Simulation summary

(100) Ge₃C surface (space group Imm2), 9.3 Å thick film | r²SCAN | vacuum work function 4.8 eV
(001) Ta₂Pt₄Ni₃ surface (space group C2/m), 15.1 Å thick film | SG4 | vacuum work function 4.7 eV
(100) CoSn₂ surface (space group I4/mcm), 9.4 Å thick film | HSE06 | vacuum work function 4.3 eV
Y₂RuCo, (110)-cut slab, thickness of about 7 Å, with substitution of the outermost Co by Cu | r²SCAN | vacuum work function 3.7 eV
CaMgYZn, (110) film, about 10 Å thick, with Sc for the outermost Ca | optB88-vdW | vacuum work function 2.8 eV
Ti6BP2 (space group P-62m), (10-10) surface, 16.9 Å film | BLYP | vacuum work function 2.9 eV
ScS (space group P63/mmc), (10-10) surface, 9.2 Å film | r²SCAN | vacuum work function 3.6 eV
(100) NiAuSn₂ surface (space group Pmmn), 7.7 Å thick film | GGA-PBEsol | vacuum work function 4.4 eV